With DFT-PBEsol, we obtain for the (0001) surface of hcp Pb (space group P63/mmc) (11.7 Å film) an electronic density of states near the Fermi level (within about 0.2 eV) of 0.516 states/eV per atom.
With DFT-PBE, we obtain for the ZrNb3C4 (11-20) surface (space group R-3m) (8.0-Å-thick slab) an electronic density of states near the Fermi level (within about 0.2 eV) of 0.365 states/eV per atom.
Calculations on the PtNiGeSi (100) surface (space group Pmn21) (5.3-Å-thick slab) with DFT-PBEsol yield an electronic density of states near the Fermi level (within about 0.2 eV) of 0.450 states/eV per atom.
Calculations on the TiNiSi4 (11-20) surface (space group R-3m) (9.1-Å-thick slab) with DFT (LDA) yield an electronic density of states near the Fermi level (within about 0.2 eV) of 0.414 states/eV per atom.
Calculations on the (111) surface of fluorite-type PtAl2 (space group Fm-3m) (3.4 Å film) with PW91 (remark: doubtful) yield an electronic density of states near the Fermi level (within about 0.2 eV) of 0.551 states/eV per atom.
With DFT-PBE, we obtain for the La3Sn (111) surface (space group Pm-3m) (5.8-Å-thick slab) an electronic density of states near the Fermi level (within about 0.2 eV) of 1.116 states/eV per atom.
Calculations on the Hf5Zr (11-20) surface (space group P-6m2) (9.5-Å-thick slab) with vdW-DF-cx (remark: doubtful) yield an electronic density of states near the Fermi level (within about 0.2 eV) of 0.756 states/eV per atom.
Calculations on a freestanding sheet of ZrTe2 (zirconium ditelluride) (space group P-3m1) (2-layer) with DFT (LDA) yield an electronic density of states near the Fermi level (within about 0.2 eV) of 0.325 states/eV per atom.
Calculations on Heusler LiAg2Sn with optB86b-vdW yield an electronic density of states near the Fermi level (within about 0.2 eV) of 0.226 states/eV per atom and a ⟨v_F⟩ of 12.23 10⁵ m/s.
Calculations on a freestanding sheet of Pt3Se4Te2 (space group P3m1) (1-layer-thick film) with DFT-PBE (remark: doubtful) yield an electronic density of states near the Fermi level (within about 0.2 eV) of 0.227 states/eV per atom.
With DFT-PBEsol, we obtain for a thin (110)-oriented layer of Li (lithium metal) (roughly 7 Å in thickness, outermost Li sites occupied by Ca) an electronic density of states near the Fermi level (within about 0.2 eV) of 1.548 states/eV per atom.
With DFT-PBEsol, we obtain for a thin (0001)-oriented layer of Ti3In (thickness ≈ 7 Å) an electronic density of states near the Fermi level (within about 0.2 eV) of 2.212 states/eV per atom.